Calculated properties

Calculations on a Ta dopant on a Mo site in WC-type MoC (substitution level 1/18) with AM05 yield an electronic density of states near the Fermi level (within about 0.4 eV) of 0.263 states/eV per atom.
Calculations on rhombohedral CuGePSe [R3m] with HSEsol yield an electronic density of states near the Fermi level (within about 0.4 eV) of 0.067 states/eV per atom.